r2SCAN run on ordered Hf0.75Zr0.25O2 (space group P1, #1) finished: hole effective mass in the Fröhlich model = 2.3 mₑ, Frohlich mass (electron) = 2.3 mₑ
r2SCAN+rVV10 run on hexagonal GaTe finished: percentage lattice strain Δa/a at 1% volume dilatation = 0.17, Δc/c (%) per 1% ΔV/V = 0.66
r2SCAN run on Sc4YLa3O12 (space group Pm, #6) finished: elastic modulus c11 = 293 GPa, elastic modulus c12 = 115 GPa, elastic modulus c13 = 125 GPa, elastic modulus c22 = 262 GPa, elastic modulus c23 = 110 GPa, elastic modulus c33 = 278 GPa
r2SCAN run on α-Zr2N2S finished: c_v at 298 K = 0.401 kJ/(kg K)
r2SCAN+rVV10 and r2SCAN run on ZnInAlSe4 (space group I-4) (remark: signs depend on the cell's orientation) finished: piezoelectric strain constant d14 = -5.1 pC/N, piezoelectric strain constant d15 = 2.1 pC/N, piezoelectric strain constant d31 = 1.6 pC/N, piezoelectric strain constant d36 = -7.7 pC/N
r2SCAN+SOC run on HgAg2SiSe2S2 (space group C2, #5), conduction electrons (remark: The undoped crystal's own electrons and holes change the coefficient by 10 μV/K or more up to 10¹⁸ per cm³ at 900 K, and the second set's often at heavier doping and lower temperature too. Those values hang on the gap, and on giving electrons and holes the same relaxation time. r2SCAN usually makes a gap too narrow. HSE06 gives these bands a gap of 1.25 eV) finished: Seebeck coefficient α for a doping density of 1e+18/cm³ at 900 K = -310 μV K⁻¹, Seebeck coefficient α for a doping density of 1e+19/cm³ at 900 K = -239 μV K⁻¹, Seebeck coefficient α for a doping density of 1e+20/cm³ at 900 K = -116 μV K⁻¹
r2SCAN run on θ-CuAl2 (space group I4/mcm) finished: electron-phonon coupling parameter λ_ep = 0.41, proportion of the total e-ph coupling strength λ carried by the three lowest-lying branches = 28 %, superconducting critical temperature T_c = 0.43 K, T_c^aniso = 0.52 K, McMillan T_c = 0.52 K, superconducting transition temperature from the Allen–Dynes formula = 0.53 K [observed: superconducting temperature = 1.02 K (Al2Cu type)]
r2SCAN+rVV10 run on AgOF2 (space group C2, #5) finished: phonon free energy F_ph(50 K) = 47 meV/atom, phonon free energy F_ph(100 K) = 42 meV/atom, phonon free energy F_ph(200 K) = 23 meV/atom, phonon free energy F_ph(298 K) = -6 meV/atom, phonon free energy F_ph(600 K) = -135 meV/atom, phonon free energy F_ph(1000 K) = -363 meV/atom
r2SCAN and PBEsol+U run on KPuP2S7 (space group P21/c) finished: highest LO frequency of the IR-active modes = 631 1/cm
r2SCAN+SOC run on AlIrRuHf (space group F-43m, #216) (remark: The undoped crystal's own electrons and holes change the coefficient by 10 μV/K or more up to 10¹⁹ per cm³ at 300 K, up to 10¹⁹ at 600 K and up to 10²⁰ at 900 K, and the second set's often at heavier doping and lower temperature too. Those values, of which some even have their sign reversed, hang on the gap, and on giving electrons and holes the same relaxation time. HSE06 gives these bands a gap of 0.49 eV) finished: S (undoped, 300 K) = -6 μV K⁻¹, S (undoped, 600 K) = -28 μV K⁻¹, S (undoped, 900 K) = -20 μV K⁻¹
r2SCAN run on AlMn4CuSe8 (space group F-43m, #216), calculated at 300 K (remark: metallic, and in good metals electrons carry most of the heat; the lattice part leaves out scattering by electrons, so may be too high) finished: lattice heat conductivity = 4.6 W/m·K, lattice thermal conductivity without isotope scattering = 4.7 W/m·K, κ_L at 100 nm grain size = 2.6 W/m·K, thermal diffusivity due to phonons = 2.5 mm²/s, constant-volume heat capacity = 1.84 MJ/(m³ K), heat-capacity-weighted mean anharmonic linewidth relative to frequency (%) = 1.6
HSE06+SOC run on Bi3O7As (space group R3m, #160), conduction electrons finished: Seebeck coefficient α for a doping density of 1e+18/cm³ at 900 K = -730 μV K⁻¹, Seebeck coefficient α for a doping density of 1e+19/cm³ at 900 K = -532 μV K⁻¹, Seebeck coefficient α for a doping density of 1e+20/cm³ at 900 K = -334 μV K⁻¹, Seebeck coefficient α for a doping density of 1e+21/cm³ at 900 K = -139 μV K⁻¹